## α-cristobalite SiO2(101) with 4.9 single silanols per nm², etch step (*O)HfF3 + HF(g) + H2O(g) → *OH + HfF4(g) + H2O(g) (HF breaking the last Hf-O back bond, with H2O as the proton's relay; once the site has reacted with 2 HF; Hf in place of the reacting Si atom; the site also has a dative bond to *OH), 1.63 nm² cell
HSE06-D3(BJ)//r2SCAN+rVV10 results
remark: the reference surface relaxed to a lower form
theoretical electronic gap of the starting thin slab model, counting surface states: 7.76 eV
highest occupied orbital energy of the initial slab on the absolute vacuum scale: -9.44 eV
vacuum-referenced lowest unoccupied eigenvalue of the slab prior to the step: -1.68 eV
theoretical thin-slab band gap including surface states after the reaction step and removal of any gaseous product: 7.56 eV
slab HOMO energy vs. vacuum after reaction, with any gas-phase product removed: -8.88 eV
lowest unoccupied energy level of the slab relative to vacuum after the reaction step and removal of any gaseous product: -1.32 eV